Calculated properties

[r2SCAN+rVV10] PbAt2 in R-3m, sheet, 1 layer: harmonic mean of the directional hole effective masses = 0.980 m_e
[HSE06] BiInTlLaSe4 in P2/m: harmonic mean of the directional hole effective masses = 0.301 m_e, energy of mixing ΔE_mix (reference states: LaIn2BiSe4 and LaTl2BiSe4, both in space group P2/m) = 4.547 meV per atom
[PBEsol+D3(BJ)] BeHgS2 in I-42d: harmonic mean of the directional hole effective masses = 0.468 m_e
[PBEsol] ordered Ga0.8Al0.2As in Cm: harmonic mean of the directional hole effective masses = 0.100 m_e
[PBEsol] Al3PAs2 in Imm2: harmonic mean of the directional hole effective masses = 0.270 m_e, VRH shear modulus G = 41.28 GPa, VRH-averaged elastic modulus E = 105.1 GPa, Hill-averaged Poisson ratio = 0.273, empirically estimated Vickers hardness = 6.234 GPa
[r2SCAN+D3(BJ)] ordered ZrS1.5Se0.5 in Pmn2_1: harmonic mean of the directional hole effective masses = 0.391 m_e
[TM] MoWS3Se in P2/m, sheet, 2 layers: harmonic mean of the directional hole effective masses = 1.616 m_e
[HSE06] Sr3SeTe2 in P-3m1: harmonic mean of the directional hole effective masses = 0.399 m_e
[r2SCAN] Zn3CdS3Se in Cm: harmonic mean of the directional hole effective masses = 0.436 m_e
[r2SCAN] Rb4IrO4 in I4/m (remark: not the ground state; doubtful): harmonic mean of the directional hole effective masses = 5.682 m_e
[PBEsol] RbSbS2 in P-1: harmonic mean of the directional hole effective masses = 4.531 m_e
[mBEEF] BaSrSn2F12 in R-3m (remark: doubtful): harmonic mean of the directional hole effective masses = 3.461 m_e
[r2SCAN+rVV10] Mn2GeBr6 in C2/m (remark: doubtful: differences from other cells or methods may come from unequal k-meshes, smearings or other settings): harmonic mean of the directional hole effective masses = 1.129 m_e
[r2SCAN] Pb2Mg2TeSSe2 in P-1: harmonic mean of the directional hole effective masses = 0.786 m_e, energy of mixing ΔE_mix (reference states: MgPbSSe and MgPbTeSe, both in space group C2/m) = 27.26 meV per atom
[rev-vdW-DF2] VMg2Br6 in C2/m, sheet, 2 layers (remark: doubtful: differences from other cells or methods may come from unequal k-meshes, smearings or other settings): harmonic mean of the directional hole effective masses = 3.483 m_e
[r2SCAN] Mg2BaPNO8 in P3 (remark: doubtful): harmonic mean of the directional hole effective masses = 2.849 m_e
[TASK] WTe2 in P-6m2, sheet, 1 layer: harmonic mean of the directional hole effective masses = 0.368 m_e
[r2SCAN] Ni2CaSr7S12 in R32: harmonic mean of the directional hole effective masses = 0.750 m_e, energy of mixing ΔE_mix (reference states: Ca4NiS6 and Sr4NiS6, both in space group R-3c) = -11.31 meV per atom
[LDA] Hf3TiS5Se3 in Cm, sheet, 1 layer: harmonic mean of the directional hole effective masses = 0.373 m_e
[PBEsol] Zn8Mg2Se2TeS7 in Pm: harmonic mean of the directional hole effective masses = 0.363 m_e, energy of mixing ΔE_mix (reference states: MgZn4SeTe4 and MgZn4SeS4, both in space group R3m) = 8.402 meV per atom
[PBEsol] Cs4Au2Cu2TeSe2S in P1 (remark: doubtful: it relaxed to a cell whose proportions differ from the given one's by over 8%): harmonic mean of the directional hole effective masses = 0.424 m_e, VRH shear modulus G = 5.66 GPa, VRH-averaged elastic modulus E = 15.09 GPa, max. Γ phonon freq. (computed cell) = 381.0 cm-1, energy of mixing ΔE_mix (reference states: Cs2AuCuTeSe and Cs2AuCuSeS, both in space group Cm) = 3.473 meV per atom, Hill-averaged Poisson ratio = 0.333
[rev-vdW-DF2] In2Te4S in C2/m: harmonic mean of the directional hole effective masses = 0.257 m_e
[r2SCAN] YLuS3 in Cmcm: harmonic mean of the directional hole effective masses = 0.626 m_e, median optical excitation energy = 5.771 eV
[r2SCAN+rVV10] Bi2S2Te in R-3m: harmonic mean of the directional hole effective masses = 0.911 m_e
[PBEsol] Cd2Cu2Cs2SeS3 in Cm (remark: doubtful): harmonic mean of the directional hole effective masses = 1.202 m_e
[HSE06] Cs2CdGeO4 in I-4 (remark: doubtful): harmonic mean of the directional hole effective masses = 2.921 m_e
[r2SCAN] CdCu2SiS3Se in Cm: harmonic mean of the directional hole effective masses = 0.537 m_e
[WC] KScTi2O6 in C2/c: harmonic mean of the directional hole effective masses = 2.886 m_e
[PBEsol] SnGeSe4 in P1 (remark: doubtful): harmonic mean of the directional hole effective masses = 1.651 m_e
[PBEsol] Be4CdTe5 in I-4m2: harmonic mean of the directional hole effective masses = 0.312 m_e, VRH shear modulus G = 31.52 GPa, VRH-averaged elastic modulus E = 79.57 GPa, c11 = 102.7 GPa, c12 = 21.39 GPa
[HSE06] Mg5BeNiO8 in Immm (remark: doubtful): harmonic mean of the directional hole effective masses = 1.757 m_e
[r2SCAN] MgCa2TeS2 in Immm: harmonic mean of the directional hole effective masses = 0.440 m_e, median optical excitation energy = 6.158 eV